* orthorhombic CaAl4S7 [Pmn21]: r²SCAN electron effective mass along the a axis 0.52 m₀, electron m* (∥ c) 1.0 m₀, electron effective mass along b 1.3 m₀
* orthorhombic Mg6PtAg5 [Cmmm]: r²SCAN mean net atomic charge of Mg from Bader analysis 1.57 e, mean net atomic charge of Pt from Bader analysis -2.53 e, mean net atomic charge of Ag from Bader analysis -1.38 e